Calculated properties

Formula  Case  Functional  Remark  Adiabatic ionization energy (AIE) [eV]
gaseous TiCl3(NMe3)  name: trichloro(trimethylamine)titanium  ωB97M-V//ωB97X-D3(BJ)  not checked against measurements  7.25
gaseous AuI2  name: gold diiodide  CCSD(T)//ωB97X-D3(BJ)  not checked against measurements; a ground state's spin is unsure  8.76